Simulation summary

gaseous TiCl3(dmae), name: trichloro(2-dimethylaminoethoxo)titanium by G0W0@ωB97X-D3(BJ)//ωB97X-D3(BJ) (remark: not checked against measurements) -> binding energy of occupied level 13 (counted from the highest, with levels of like energy grouped) 15.1 eV, binding energy of occupied level 14 (counted from the highest, with levels of like energy grouped) 15.6 eV, binding energy of occupied level 15 (counted from the highest, with levels of like energy grouped) 16.3 eV, binding energy of occupied level 16 (counted from the highest, with levels of like energy grouped) 16.8 eV, binding energy of occupied level 17 (counted from the highest, with levels of like energy grouped) 17.6 eV, binding energy of occupied level 18 (counted from the highest, with levels of like energy grouped) 20.2 eV
gaseous Ni(C2Me2)(CO)2, name: (2-butyne)dicarbonylnickel by G0W0@ωB97X-D3(BJ)//ωB97X-D3(BJ) (remark: not checked against measurements) -> binding energy of occupied level 13 (counted from the highest, with levels of like energy grouped) 15.8 eV, binding energy of occupied level 14 (counted from the highest, with levels of like energy grouped) 15.9 eV, binding energy of occupied level 15 (counted from the highest, with levels of like energy grouped) 16.3 eV, binding energy of occupied level 16 (counted from the highest, with levels of like energy grouped) 18.9 eV, binding energy of occupied level 17 (counted from the highest, with levels of like energy grouped) 21.9 eV, binding energy of occupied level 18 (counted from the highest, with levels of like energy grouped) 23.7 eV
gaseous CrO2Cl(NH2), name: amidochlorodioxochromium by G0W0@ωB97X-D3(BJ)//ωB97X-D3(BJ) (remark: not checked against measurements) -> binding energy of occupied level 13 (counted from the highest, with levels of like energy grouped) 24.7 eV, binding energy of occupied level 14 (counted from the highest, with levels of like energy grouped) 27.7 eV, binding energy of occupied level 15 (counted from the highest, with levels of like energy grouped) 29.2 eV
gaseous WCl5(C2H4), name: pentachloro(ethylene)tungsten by G0W0@ωB97X-D3(BJ)//ωB97X-D3(BJ) (remark: not checked against measurements) -> binding energy of occupied level 13 (counted from the highest, with levels of like energy grouped) 14.4 eV, binding energy of occupied level 14 (counted from the highest, with levels of like energy grouped) 15.0 eV, binding energy of occupied level 15 (counted from the highest, with levels of like energy grouped) 16.1 eV, binding energy of occupied level 16 (counted from the highest, with levels of like energy grouped) 17.6 eV, binding energy of occupied level 17 (counted from the highest, with levels of like energy grouped) 20.8 eV, binding energy of occupied level 18 (counted from the highest, with levels of like energy grouped) 24.4 eV